Calculated properties

r²SCAN gives CaS2Tl2 (P-3m1, #164) (remark: without LO-TO splitting) a highest Γ-point phonon frequency of 262 cm-1.
r²SCAN predicts that CaO4Te (Pbcn, #60) has a me* of 0.58 mₑ.
r²SCAN gives P2Si3 (P21/m, #11) a density of 2.29 g/cm3, a decomposition energy (negative if stable) of 66 meV atom⁻¹ and a crystal binding energy relative to isolated atoms of 4.23 eV atom⁻¹.
r²SCAN predicts that D022 Al3Nb has a highest Γ-point phonon frequency without LO–TO splitting of 366 cm-1, a minimum optical vibrational frequency of 175 cm-1 and a phonon ω_rms of 263 cm-1.
the Wannier-Mott model (on r2SCAN's masses and permittivity) gives CsK2P (Fm-3m, #225) a Wannier exciton Bohr radius aX of 11.0 angstrom and a Wannier-Mott exciton binding energy of 0.112 eV.
derived from harmonic phonons (r2SCAN, with PBEsol's Born charges) predicts that CuF2 (Pbca) has a volumetric lattice heat capacity CV/V at 298 K from r2SCAN harmonic phonons of 3.19 MJ/(m³·K).
r2SCAN+rVV10 gives AgBr4Cs2 (I4/mmm, #139) a density of 4.55 g/cm3, a decomposition energy (negative if stable) of 26 meV atom⁻¹, a crystal binding energy relative to isolated atoms of 2.87 eV atom⁻¹ and a N(EF) of 0.44 per eV per atom.
r²SCAN predicts that Tl2InTaTe4 (I-42m) has an ε∞ of 9.96.